Ga2NP (P-4m2), O substituting for N, 1 in 8 | PBE+D3 (remark: doubtful: it includes the strain energy of another functional's geometry) | substitution energy -1.67 eV